DFT results

rock salt Al0.75Sc0.25N with As on 4.17% of the anion sites, zero pressure, one Al₃₆Sc₁₂N₄₆As₂ SQS
functional: r2SCAN+rVV10
unit-cell volume per cation site: 18.97 Å3

non-polar orthorhombic (Pbcn) ZrO2 with S on 3.12% of the anion sites, Zr₃₂O₆₂S₂ supercell, zero stress
functional: r2SCAN+rVV10
unit-cell volume per cation site: 37.06 Å3

wurtzite ZnO co-doped with Na (25% of cation sites) and B (25% of cation sites), zero pressure, one Zn₂₄Na₁₂B₁₂O₄₈ SQS
functional: r2SCAN+rVV10
unit-cell volume per cation site: 22.37 Å3
c/a ratio: 1.612
⟨u⟩: 0.3793

Hf₀.₅Zr₀.₅O₂:Sc,F (antipolar Pbca, Sc = 3.12% of cations, F = 1.56% of anions), zero pressure, one Zr₁₆Hf₁₅ScO₆₃F SQS
functional: r2SCAN+rVV10
unit-cell volume per cation site: 33.27 Å3

polar Pca2₁ HfO₂ with cation-site fractions of 6.25% Sc and 6.25% V, fully relaxed, one Hf₂₈Sc₂V₂O₆₄ SQS, uniform shift-across (SA) switching path through Pbcm, O passing through the cation planes
functional: r2SCAN+rVV10
V_TS per cation: 31.96 Å3
calculated band-gap energy (at the transition state): 2.07 eV

Ca-doped polar orthorhombic Hf₀.₂₅Zr₀.₇₅O₂ (Pca2₁) with Ca on 3.12% of cation sites and charge-compensating vacancies on 1.56% of O sites, cell relaxed to zero stress, single Zr₂₄Hf₇CaO₆₃ SQS, lowest-energy polarization inversion path found with no imposed uniformity, 32 f.u.
functional: r2SCAN+rVV10
V_TS per cation: 33.78 Å3
calculated band-gap energy (at the transition state): 4.36 eV

polar orthorhombic (Pca21) Hf0.5Zr0.5O2 with Ce on 12.5% of the cation sites, (111) film at +2% biaxial strain, one quasi-random Hf14Zr14Ce4O64 cell, lowest unconstrained path found for polarization reversal in 32 formula units
functional: r2SCAN+rVV10
V_TS per cation: 34.97 Å3
calculated band-gap energy (at the transition state): 2.36 eV

Nd-doped polar orthorhombic HfO₂ (Pca2₁) with Nd on 6.25% of cation sites and charge-compensating vacancies on 1.56% of O sites, ε = 0% (biaxial), (111) film, Hf₃₀Nd₂O₆₃ SQS supercell, uniform P reversal, spacer and polar layers trading places
functional: r2SCAN+rVV10
remark: 4f levels left out
V_TS per cation: 33.64 Å3
calculated band-gap energy (at the transition state): 4.20 eV